First-principles data

We ran DD-PBE0 on HSE06 geometries on a N–Cu defect pair (N_O–Cu_i) in baddeleyite-type HfO2 (charge -1, spin 1/2, on the O site with 4 Hf at a mean 2.20 Å, about C1 symmetry, nucleus: Hf with 7 O at 2.03 to 2.29 Å, 4.3 Å from the atom with the most spin) (remark: hardly checked against measurements for such a metal; this charge is never the stable one; the orbital term is left out, and may be large; the isotropic part lacks core polarization) and found that its A_iso(¹⁷⁷Hf) is 39.7 MHz and its axial part (A∥ − A_iso)/2 of the ¹⁷⁷Hf hyperfine tensor is 1.25 MHz. We ran PBEsol on HSE06 geometries on a P–vacancy defect pair (PSi–VHf) in HfSiO4 (I4_1/amd) (charge 0, spin 1/2, about C1 symmetry, nucleus: Hf with 8 O at 2.10 to 2.27 Å, 4.55 Å from the atom with the most spin) (remark: this charge is never the stable one; the isotropic part lacks core polarization) and found that its A_iso(¹⁷⁷Hf) is -1.66 MHz and its axial part (A∥ − A_iso)/2 of the ¹⁷⁷Hf hyperfine tensor is -0.06 MHz. We ran r2SCAN on HSE06 geometries on a La–vacancy defect pair (LaZr–VO) in ordered Hf0.5Zr0.5O2 (Pc) (polar orthorhombic phase, Hf and Zr in alternate (001) planes, charge 0, spin 1/2, on the O site with 1 Hf and 2 Zr at a mean 2.11 Å, about C1 symmetry, nucleus: Hf with 7 O at 2.03 to 2.26 Å, 3.51 Å from the atom with the most spin) (remark: the isotropic part lacks core polarization) and found that its A_iso(¹⁷⁷Hf) is 21.8 MHz and its axial part (A∥ − A_iso)/2 of the ¹⁷⁷Hf hyperfine tensor is 0.69 MHz.